{"formula": "thermal ALD of Ru on Ru(0001) from Ru(tmm)(CO)3, then H2O", "case": "doses: 10 Pa for 2 s then 100 Pa for 10 s, with 5 s purges, tmm: trimethylenemethane", "xc": "a mean-field microkinetic model on r2SCAN+rVV10//rev-vdW-DF2 (worse than guessing on published processes)", "remark": "this model missed its lab check; the model has no sink for the precursor's carbon, so any that stays limits growth; no growth of Ru, with solid C favoured; that may be false, as this functional puts deposition too far uphill", "net Ru GPC at 200 °C [atoms/nm²]": 0.0050}